compound	system	method	remark	reaction barrier referenced to the separately adsorbed reactants [eV]
the reaction Ru(PhEt)(chd)* + O* → Ru(cyclo[C(CH2CH2)CHCHCHCHCH])(chd)* + OH* on Ru(10-15)	PhEt: ethylbenzene, chd: 1,3-cyclohexadiene	rev-vdW-DF2	this method missed its lab check; a bond is so stretched that an adsorbate may be little more than its pieces; the barrier may be far too high, as the path may not begin at the reactant's lowest pose	1.82
MoOCl3* + AlH2* → AlH2Cl* + MoOCl2* on Mo(110)	-	r²SCAN+rVV10//rev-vdW-DF2	the same calculation in rev-vdW-DF2 missed its lab check; only an estimate, as no saddle converged; further bonds break past the saddle	1.15